DFT results

formula; symmetry; case; theory; result
PtCuAl6; Pmmm; -; HSE06; DOS near EF (about ±0.4 eV) 0.305 states/eV per atom
Ti2Pd3; C2/m, No. 12; substitutional Mg on the Pd site (next to 7 Pd and 5 Ti), 1 in every 18 substituted; HSEsol; DOS near EF (about ±0.4 eV) 0.482 states/eV per atom
MgAu5As; P4/mmm, No. 123; neutral Au vacancy (10-fold site), periodic cell with 28 atoms; HISS; DOS near EF (about ±0.4 eV) 0.313 states/eV per atom
Zr5C4O; C2/m; N substituting for C (site 1 of 2), 1 in 12; BEEF-vdW; DOS near EF (about ±0.4 eV) 0.307 states/eV per atom
ZrNbCGe; P-3m1, No. 164; neutral Ge on the Nb site, periodic cell with 32 atoms; r2SCAN-L; DOS near EF (about ±0.4 eV) 0.409 states/eV per atom
SrRhGe2Si; I4mm, No. 107; neutral Sr vacancy, periodic cell with 45 atoms; PBEsol; DOS near EF (about ±0.4 eV) 0.399 states/eV per atom
TaNb2WS8; P-6m2, No. 187; neutral S vacancy (site 3 of 4), periodic cell with 48 atoms; HSE06+D3(BJ); DOS near EF (about ±0.4 eV) 0.347 states/eV per atom
Ca2ZrPd9; P4/mmm, No. 123; neutral Pd vacancy (site 3 of 4), periodic cell with 24 atoms; r²SCAN; DOS near EF (about ±0.4 eV) 0.484 states/eV per atom
La5GeSe4; I4/m, No. 87; neutral interstitial H atom, periodic cell with 30 atoms; LDA; DOS near EF (about ±0.4 eV) 0.416 states/eV per atom
Ag2InSe2S; Cc; Sn substituting for In, 1 in 6; r²SCAN; DOS near EF (about ±0.4 eV) 0.478 states/eV per atom
Cu9Sn2Sb; C2/m, No. 12; -; PBEsol; DOS near EF (about ±0.4 eV) 0.293 states/eV per atom
Pd3AuBi2Sb6; R-3, No. 148; neutral Bi vacancy, periodic cell with 48 atoms; PBEsol; DOS near EF (about ±0.4 eV) 0.424 states/eV per atom
Sc3Pt2Au; P4/mmm, No. 123; neutral Au on the Sc site (8-fold site), periodic cell with 24 atoms; HSE06; DOS near EF (about ±0.4 eV) 0.418 states/eV per atom
FeAl5; P2_1/m, No. 11; neutral Al vacancy (site 4 of 4), periodic cell with 36 atoms; PBEsol; DOS near EF (about ±0.4 eV) 0.427 states/eV per atom
Sc5Sb3S; P6_3/mcm, No. 193; substitutional In on the Sc site (8-fold site), dopant: In, 10%; MS0; DOS near EF (about ±0.4 eV) 0.639 states/eV per atom
Ti3C2Si MAX phase; -; substitutional B on the C site, 1 in every 16 substituted; LDA; DOS near EF (about ±0.4 eV) 0.301 states/eV per atom
C54 TiSi2; -; substitutional Li on the Ti site, dopant: Li, 8.33%; r2SCAN+D3(BJ)-ATM; DOS near EF (about ±0.4 eV) 0.358 states/eV per atom
Mn2FePdNi8; Amm2, No. 38; -; r²SCAN; "DOS near EF (about ±0.4 eV) 0.529 states/eV per atom; spin polarization near the Fermi level -38.96 %; largest on-site spin moment 3.760 μ_B"
Ba5Ag2Sn; Fmmm, No. 69; neutral Ag vacancy (site 1 of 2), periodic cell with 32 atoms; OFR2; DOS near EF (about ±0.4 eV) 0.994 states/eV per atom
VMo3Ga2C2; P3m1, No. 156; -; OFR2; DOS near EF (about ±0.4 eV) 0.613 states/eV per atom
YAlSi2; P-3m1, No. 164; -; HSE06; DOS near EF (about ±0.4 eV) 0.258 states/eV per atom
Mg2Ag5Cu; Pbam, No. 55; neutral native Mg interstitial, periodic cell with 32 atoms; SCAN+rVV10; DOS near EF (about ±0.4 eV) 0.261 states/eV per atom
Au4Ag7; P-6m2; -; r²SCAN; DOS near EF (about ±0.4 eV) 0.275 states/eV per atom
Ba8Pd3Cu; R-3m, No. 166; substitutional In on the Pd site, 1 in every 6 substituted; PBEsol; DOS near EF (about ±0.4 eV) 0.863 states/eV per atom